DFT results

Task: estimate the HISS result for Pd3Ag (space group Cmmm, No. 65).
Answer: N(E) within ~0.2 eV of EF 0.668 states/eV per atom and mean Fermi velocity ⟨vF⟩ 4.706 10⁵ m/s

Q: What does rev-vdW-DF2 give for HfNi6Al (space group P-6m2, No. 187) (lattice parameters set to HfNi6Sn values)?
A: The N(E) within ~0.2 eV of EF is 0.920 states/eV per atom.

Task: estimate the optB86b-vdW result for TaPt2 (space group Cmcm, No. 63) (+3% shear, axes [001] and [100]).
Answer: N(E) within ~0.2 eV of EF 0.406 states/eV per atom

Q: What does PBEsol+SOC give for FeCo4Mn (space group P6/mmm, No. 191) (-2.4% uniaxial strain parallel to [0001]) (remark: doubtful)?
A: The N(E) within ~0.2 eV of EF is 1.565 states/eV per atom, the maximum local spin moment is 2.089 μB and the maximum magnitude of the site-projected orbital moment is 0.045 μB.

Q: What does r2SCAN+rVV10 give for HfTiNS (space group R3m)?
A: The N(E) within ~0.2 eV of EF is 0.614 states/eV per atom, the mean Fermi velocity ⟨vF⟩ is 4.098 10⁵ m/s, the isotropically averaged Drude plasma energy is 5.046 eV, the basal-plane Drude plasma energy ħω_p is 4.949 eV, the intraband plasma energy for polarisation parallel to the c axis is 5.233 eV and the (ρλ)_avg over directions is 9.288 10⁻¹⁶ Ω m².

Q: What does DFT (LDA) give for MgZr3N (space group Pmmm, No. 47)?
A: The N(E) within ~0.2 eV of EF is 0.592 states/eV per atom.

Task: estimate the r2SCAN+D3(BJ)-ATM result for CaAg3Al2 (space group Cmmm, No. 65).
Answer: N(E) within ~0.2 eV of EF 0.317 states/eV per atom

Q: What does DFT (LDA) give for GeSe2 (space group P63mc) (-1.5% biaxial strain in the (0001) plane) (remark: doubtful: it relaxed to a cell whose proportions differ from the given one's by over 8%)?
A: The N(E) within ~0.2 eV of EF is 0.312 states/eV per atom, the strain energy Es is 3.633 meV atom⁻¹ and the direction-averaged in-plane stress σip (positive for tension) is -1.654 GPa.

Q: What does HSE06+D3(BJ) give for Sn2S2SeTe (space group P3m1, No. 156) (under uniaxial strain of +1% in the [1-100] direction, other dimensions fixed)?
A: The N(E) within ~0.2 eV of EF is 0.111 states/eV per atom, the strain energy Es is 0.693 meV atom⁻¹ and the uniaxial normal stress (compression negative) is 0.945 GPa.

Task: estimate the DFT-PBEsol result for V5Pd (space group Cmmm) (on the lattice of Nb5Pd).
Answer: N(E) within ~0.2 eV of EF 1.482 states/eV per atom, near-EF spin polarization 5.84 % and maximum local spin moment 1.390 μB

Task: estimate the hybrid DFT (HSE06) result for W2IrPt (space group Cmmm, No. 65).
Answer: N(E) within ~0.2 eV of EF 0.394 states/eV per atom and mean Fermi velocity ⟨vF⟩ 6.356 10⁵ m/s

Q: What does r2SCAN+SOC give for rutile VO2?
A: The N(E) within ~0.2 eV of EF is 0.456 states/eV per atom, the maximum local spin moment is 1.115 μB and the maximum magnitude of the site-projected orbital moment is 0.022 μB.

Task: estimate the MS-B86bl result for Hf2Co3Al (space group R-3m, No. 166).
Answer: N(E) within ~0.2 eV of EF 0.714 states/eV per atom

Task: estimate the DFT (r2SCAN) result for Sc2Si3 (space group Fdd2, No. 43).
Answer: N(E) within ~0.2 eV of EF 0.353 states/eV per atom

Q: What does hybrid DFT (HSE06) give for Zn2CuAl3 (space group P-3m1, No. 164)?
A: The N(E) within ~0.2 eV of EF is 0.353 states/eV per atom.

Q: What does r2SCAN+rVV10 give for Cs3AgTe (space group P63/m) (-1.5% uniaxial strain along [0001]) (remark: doubtful)?
A: The N(E) within ~0.2 eV of EF is 0.359 states/eV per atom.